DFT results

DFT (r2SCAN) predicts that cubic Dy4FeGa12 (space group Im-3m) has a permittivity at 633 nm (ε1) of -4.2 and a permittivity at 633 nm (ε2) of 27. DFT (r2SCAN) gives tetragonal CaSn (space group I4/mmm) a permittivity at 633 nm (ε1) of -2.1 and a permittivity at 633 nm (ε2) of 16. r²SCAN+rVV10 gives tetragonal Ba4BiAs2 (space group I-42d) a permittivity at 633 nm (ε1) of 12 and a permittivity at 633 nm (ε2) of 2.4. DFT (r2SCAN) gives orthorhombic MgAgAl (space group Pnma) a permittivity at 633 nm (ε1) of -3.6 and a permittivity at 633 nm (ε2) of 23. r²SCAN+rVV10 gives monoclinic Y3Te2Se2 (space group C2/m) a permittivity at 633 nm (ε1) of 5.9 and a permittivity at 633 nm (ε2) of 0.94. DFT (r2SCAN) gives orthorhombic Cu2Zn3 (space group Fdd2) a permittivity at 633 nm (ε1) of -11 and a permittivity at 633 nm (ε2) of 29. DFT (r2SCAN) predicts that TaVRh (space group P4mm) has a permittivity at 633 nm (ε1) of -2.8 and a permittivity at 633 nm (ε2) of 31. DFT (r2SCAN) predicts that tetragonal Sc2InSb (space group I-4m2) has a permittivity at 633 nm (ε1) of 3.5 and a permittivity at 633 nm (ε2) of 22. DFT (r2SCAN) predicts that hexagonal NbNi6Ga (space group P-6m2) has a permittivity at 633 nm (ε1) of -3.0 and a permittivity at 633 nm (ε2) of 36. DFT (r2SCAN) gives tetragonal Sr2Cu4BiSb3 (space group P-4m2) a permittivity at 633 nm (ε1) of 12 and a permittivity at 633 nm (ε2) of 6.4. DFT (r2SCAN) predicts that ScPt2Zn2 (space group P21/m) has a permittivity at 633 nm (ε1) of -0.82 and a permittivity at 633 nm (ε2) of 16. r²SCAN+rVV10 predicts that orthorhombic Y5SbSe4 (space group Immm) has a permittivity at 633 nm (ε1) of -1.5 and a permittivity at 633 nm (ε2) of 2.3. DFT (r2SCAN) predicts that Ti3InC2 (space group P63/mmc) has a permittivity at 633 nm (ε1) of 8.1 and a permittivity at 633 nm (ε2) of 22. DFT (r2SCAN) gives orthorhombic Hf2ZrCoCu2Al3 (space group Amm2) a permittivity at 633 nm (ε1) of -0.37 and a permittivity at 633 nm (ε2) of 21. DFT (r2SCAN) gives Mg2RuIn (space group Imm2) a permittivity at 633 nm (ε1) of 9.1 and a permittivity at 633 nm (ε2) of 17. DFT (r2SCAN) gives tetragonal CaCuAl6 (space group P4/mmm) a permittivity at 633 nm (ε1) of 8.7 and a permittivity at 633 nm (ε2) of 27.